crystal & space group & method & harmonic volumetric heat capacity at 298 K (r2SCAN+U) [MJ/(m³·K)] \\
\hline
lithium nickel iron oxide LiNi$_2$FeO$_4$ & I4/mmm & derived from harmonic phonons (r2SCAN+U, with PBE+U's Born charges) & 3.63 \\
Ni3CoO4 & R-3m & derived from harmonic phonons (r2SCAN+U, with PBEsol+U's Born charges) & 3.63 \\
Li3CoF5 & P3 & derived from harmonic phonons (r2SCAN+U, with PBEsol+U's Born charges) & 3.66 \\
Fe4(OH)F7 & P1 & derived from harmonic phonons (r2SCAN+U, with PBEsol+U's Born charges) & 3.16 \\
cobalt titanium oxide CoTiO$_3$ & R-3 & derived from harmonic phonons (r2SCAN+U, with PBEsol+U's Born charges) & 3.04 \\
2H delafossite FeCuO$_2$ & - & derived from harmonic phonons (r2SCAN+U, with PBE+U's Born charges) & 2.86 \\
lithium nickel oxide LiNiO$_2$ & P2$_1$/c & r2SCAN+U & 3.77 \\
LiZnCoF6 & P42nm & derived from harmonic phonons (r2SCAN+U, with PBEsol+U's Born charges) & 3.20 \\